First-principles data

compound, system, functional, remark, result
reaction SiH₂I₂* → SiH₂I* + I* on Si-terminated tetragonal WSi₂(112) precovered with 4.8 CH₃ per nm², surface cell area 1.24 nm², RPBE//rev-vdW-DF2, "the barrier may be too high, as the path starts above the reactants' lowest state; the surface itself rearranges; the layer rearranges into a higher form than its reference, and a lower one may exist", ETS − E(gas-phase reactant) 2.42 eV
reaction Ir(MeCp)(chd)* → Ir(cyclo[C(CH2)CHCHCHCH])(chd)* + H* on Ir(211) precovered with 7.7 CO per nm², "1.82 nm² cell, chd: 1,3-cyclohexadiene", r2SCAN+rVV10//rev-vdW-DF2, the same calculation in rev-vdW-DF2 missed its lab check on clean surfaces' barriers; any barrier to entering the layer is left out, ETS − E(gas-phase reactant) -1.92 eV
reaction MoH2Cp2* → MoHCp2* + H* on Mo(110) precovered with 11.4 H per nm², surface cell area 1.75 nm², optB88-vdW//rev-vdW-DF2, the same calculation in rev-vdW-DF2 missed its lab check on clean surfaces' barriers, "ETS − E(gas-phase reactant) -3.22 eV; transition-state destabilisation relative to the clean surface, both energies referenced to the gas (positive = less stable) 1.06 eV"
the reaction RhCp(CO)2* → RhCp(CO)* + CO* on Rh(211), -, r2SCAN+rVV10//rev-vdW-DF2, the same calculation in rev-vdW-DF2 missed its lab check; the path may not begin at the reactant's pose; it probably has a faster way to split; the slab's lower magnetic state isn't used, ETS − E(gas-phase reactant) -5.20 eV
the reaction SiHCl3* → SiCl3* + H* on Si-terminated C54-TiSi2(111) precovered with 4.4 CH3CH(CH3)O per nm², 1.36 nm² cell, optB88-vdW//rev-vdW-DF2, "the same calculation in rev-vdW-DF2 missed its lab check on clean surfaces' barriers; the layer has a lower arrangement that the search missed; the barrier may be too high, as the path starts above the reactants' lowest state; the surface itself rearranges; counts from the reactant's rearranged layer; the top may be too high, as its layer is in a higher form than the reactant's; the search may have missed a lower arrangement of the layer; the barrier may be too low, as DFT didn't follow the whole path", ETS − E(gas-phase reactant) 1.15 eV
the reaction Ru(dmpd)2* → Ru(CH3C(CH)CHC(CH2)CH3)(dmpd)* + H* on Ru(0001) precovered with 7.5 O per nm², "1.59 nm² cell, dmpd: 2,4-dimethylpentadienyl", r2SCAN+rVV10//rev-vdW-DF2, the same calculation in rev-vdW-DF2 missed its lab check on clean surfaces' barriers; any barrier to entering the layer is left out, ETS − E(gas-phase reactant) -1.17 eV
the reaction ScCp2Cl* → Sc(cyclo[CCHCHCHCH])CpCl* + H* on Al/Sc-terminated Al3Sc(111) precovered with 6.9 Cl per nm², 2.03 nm² cell, rev-vdW-DF2, this method missed its lab check on clean surfaces' barriers; any barrier to entering the layer is left out, ETS − E(gas-phase reactant) 0.01 eV
reaction Al(CH3)2Cl* → Al(CH3)Cl* + CH3* on Al-terminated θ-CuAl2(001) precovered with 2.2 Me-amd per nm², "1.83 nm² cell, Me-amd: N,N'-dimethylacetamidinate", optB88-vdW//rev-vdW-DF2, "the same calculation in rev-vdW-DF2 missed its lab check on clean surfaces' barriers; the layer has a lower arrangement that the search missed; the barrier may be too high, as the path starts above the reactants' lowest state; counts from the reactant's rearranged layer; the top may be too high, as its layer is in a higher form than the reactant's", ETS − E(gas-phase reactant) -0.54 eV
reaction SiH3N(CH3)2* → N(CH3)2* + SiH3* on Si-terminated MnP-type RhSi(011) (axes b < a < c) precovered with 3.8 CH2CHCH2 per nm², surface cell area 1.58 nm², rev-vdW-DF2, "this method missed its lab check on clean surfaces' barriers; the layer has a lower arrangement that the search missed; the layer rearranges into a higher form than its reference, and a lower one may exist; any barrier to entering the layer is left out; only an estimate, as no saddle converged", ETS − E(gas-phase reactant) -0.55 eV
reaction Al(CH3)3* → Al(CH3)2* + CH3* on Al-terminated γ-TiAl(110) precovered with 8.8 Cl per nm², surface cell area 1.37 nm², RPBE//rev-vdW-DF2, the layer has a lower arrangement that the search missed; the surface itself rearranges; counts from the reactant's rearranged layer; the search may have missed a lower arrangement of the layer; may include a further rebuilding of the surface; the layer is metastable; any barrier to entering the layer is left out, ETS − E(gas-phase reactant) 0.78 eV
splitting of surface-bound Si₃H₈ into adsorbed SiH₃SiHSiH₃ and one hydrogen adatom on the silicon-terminated (112) face of tetragonal MoSi₂ precovered with 6.5 bromine atoms per square nanometer, surface cell area 1.24 nm², RPBE//rev-vdW-DF2, "the layer has a lower arrangement that the search missed; the surface itself rearranges; the layer rearranges into a higher form than its reference, and a lower one may exist", "ETS − E(gas-phase reactant) 2.57 eV; transition-state destabilisation relative to the clean surface, both energies referenced to the gas (positive = less stable) 1.87 eV"
reaction Co(tmeda)Cl2* → Co(CH3N(CH3)CH2CHN(CH3)CH3)Cl2* + H* on Si-terminated CoSi2(111) precovered with 8.1 Cl per nm², "1.49 nm² cell, tmeda: tetramethylethylenediamine", optB88-vdW//rev-vdW-DF2, "the same calculation in rev-vdW-DF2 missed its lab check on clean surfaces' barriers; the barrier may be far too high, as the path may not begin at the reactant's lowest pose; the surface itself rearranges", ETS − E(gas-phase reactant) 1.19 eV
reaction Al(N(CH3)2)3* → Al(N(CH3)2)2* + N(CH3)2* on Al/Ni-terminated NiAl(110) precovered with 1.2 iPr-amd per nm², "1.64 nm² cell, iPr-amd: N,N'-diisopropylacetamidinate", RPBE//rev-vdW-DF2, any barrier to entering the layer is left out, ETS − E(gas-phase reactant) 2.12 eV
reaction Al(Cp)* → Al* + (Cp)* on Al/Ru-terminated RuAl(110), -, RPBE//rev-vdW-DF2, -, ETS − E(gas-phase reactant) -1.24 eV
CoH(PF₃)₄* → Co(PF₃)₄* + H* on Co/Si-terminated CoSi(100) with 2.6 preadsorbed N(CH₃)₂ per nm², surface cell area 1.56 nm², r2SCAN+rVV10//rev-vdW-DF2, the same calculation in rev-vdW-DF2 missed its lab check on clean surfaces' barriers; the slab's lower magnetic state isn't used, ETS − E(gas-phase reactant) -0.21 eV
SiH₂Cl₂* → SiH₂Cl* + Cl* on Ni/Si-terminated NiSi(111) with 8.6 preadsorbed CO per nm², surface cell area 1.16 nm², RPBE//rev-vdW-DF2, "the barrier may be too high, as the path starts above the reactants' lowest state; the layer rearranges into a higher form than its reference, and a lower one may exist", ETS − E(gas-phase reactant) 4.31 eV
reaction Al(CH₃CH(CH₂)CH₃)2(Cp)* → Al(CH₃CH(CH₂)CH₃)2* + (Cp)* on Al-terminated Ni₂Al₃(101̄1), -, r2SCAN+rVV10//rev-vdW-DF2, the same calculation in rev-vdW-DF2 missed its lab check, ETS − E(gas-phase reactant) -1.81 eV
AlCl₃* → AlCl₂* + Cl* on Al/Co-terminated CoAl(110) with 6.6 preadsorbed CO per nm², surface cell area 0.91 nm², optB88-vdW//rev-vdW-DF2, "the same calculation in rev-vdW-DF2 missed its lab check on clean surfaces' barriers; the saddle has no imaginary mode on a rigid slab; the layer rearranges into a higher form than its reference, and a lower one may exist", "ETS − E(gas-phase reactant) -0.26 eV; transition-state destabilisation relative to the clean surface, both energies referenced to the gas (positive = less stable) 1.27 eV"
reaction Al(CH3CH(CH2)CH3)3* → Al(CH3CH(CH2)CH3)2* + CH3CH(CH2)CH3* on Al/Cu-terminated η2-CuAl(001) (axes b < c < a), -, r2SCAN+rVV10//rev-vdW-DF2, the same calculation in rev-vdW-DF2 missed its lab check, ETS − E(gas-phase reactant) -1.46 eV